{"formula": "dihafnium silicide", "sg": "No. 189", "xc": "DFT-HSE06", "cell volume per atom [Å³/atom]": 19.0}
{"formula": "ordered ZrCuGe0.5Si0.5Sb", "sg": "No. 115", "case": "neutral Zr antisite on the Ge site, 32-atom cell, chemical potentials of the pure elements", "xc": "DFT-PBEsol", "E_f [eV]": 2.00}